First-principles data

PBEsol+DMFT run on γ-AlTi finished: largest lasting moment of a d shell in the paramagnet = 0.295 μB, largest instantaneous moment of a d shell = 1.658 μB
HSE06 hybrid DFT run on TaNb15 (Cmmm), neutral Nb vacancy (site 5 of 7), 32-atom cell, Nb-rich (remark: doubtful: it includes the strain energy of another functional's geometry) finished: formation energy = 3.23 eV
r2SCAN meta-GGA run on (111)-oriented cubic Co6Hf2B surface (Fm-3m), film 4.3 angstroms in thickness finished: work function = 4.62 eV
HSE06 hybrid DFT run on monoclinic Au8Pt4Ca (C2/m) finished: density of states within about 0.4 eV of the Fermi level = 0.330 states/eV per atom
r2SCAN meta-GGA run on hexagonal In2ZnMg6 (P-62m), Al atom occupying a Mg lattice site (12-fold site), 1 of 18 replaced finished: lattice constant a = 8.031 Å, lattice constant c = 3.422 Å, mean distance from the doped site to its 12 nearest neighbours = 3.102 Å, change in volume per atom = -1.001 %
r2SCAN meta-GGA run on rhombohedral AuRh3Y2 (R-3m), Pd atom occupying an Au lattice site, 1 of 4 replaced finished: substitution energy = -0.20 eV
PET-OMAD-S (machine-learned potential) run on BiSb7 (R3m) finished: volume = 30.5 Å³/atom
r2SCAN meta-GGA run on triclinic In2CaSr2As4 (P-1) finished: theoretical widest gap near the Fermi level = 0.489 eV, theoretical gap between filled and empty levels = 0.489 eV